Computed values

compound & symmetry & case & functional & remark & result \\
\hline
CdZn$_{4}$Se$_{5}$ (cadmium zinc selenide) & #119 & (100) surface plane & DFT (r2SCAN) & - & surface formation energy 0.40 J/m^2 \\
Ir11Zn6B5 & Pmm2 & (001) surface & DFT (r2SCAN) & - & surface formation energy 2.07 J/m^2 \\
Si$_{2}$BP & #122 & start: r²SCAN & GW (G0W0 from r2SCAN) & - & computed E$_{gap}$ 1.07 eV \\
Cu$_{8}$Mg$_{16}$PdIn$_{7}$Se$_{32}$ & #1 & - & r2SCAN+rVV10 & - & shear modulus 17 GPa; Young's modulus of elasticity 45 GPa \\
MoGeAs (20-1) & #12 & - & DFT (r2SCAN) & on (20−1), next to Ge & ΔE‡_diss from H$_{2}$(g) (r²SCAN) 0.317 eV; energy of dissociatively adsorbed H$_{2}$ with adjacent fragments, using the r²SCAN functional -0.83 eV; transition-state (TS) energy for H$_{2}$ splitting at the r2SCAN level 0.32 eV \\
Mg2SnSiP4 & I-4 & - & hybrid DFT (HSE06) & - & computed E$_{gap}$ 2.34 eV \\
GeAsSe & #52 & - & hybrid DFT (HSE06) & - & computed direct gap E$_{g}$^dir 2.37 eV; computed band-gap energy (incl. SOC) 2.24 eV \\
La$_{8}$Ga$_{7}$SbO$_{24}$ & #2 & - & hybrid DFT (HSE06) & - & net spin moment 0.00 μB/atom \\